Simulation summary

When Al20Cu3Sb21 (space group P3) is calculated with r²SCAN, the net moment is 0.00 μB per atom.
When Al2B2GaMn4Mo2Zn4 (space group Cmmm) is calculated with r²SCAN, the net moment is 0.00 μB per atom.